Computed values

formula & system & functional & remark & ¹⁷O quadrupolar coupling constant C_Q [MHz] \\
\hline
amorphous InGaZnO4 of low density (4.75 g/cm³) & O atom (bonded to 1 In, 1 Ga and 1 Zn; 2.79 Å from the defect) at an O vacancy holding two H (charge +2; as one H on metal and a hydroxyl; the missing O was bonded to 2 In, 1 Ga and 1 Zn; nearest metals Ga at 1.9 Å, In at 2.2 Å, In at 2.6 Å, Zn at 2.6 Å and Zn at 3.5 Å) & LAK on r2SCAN geometries & such values missed their lab check; a learned potential made the glass & 5.14 \\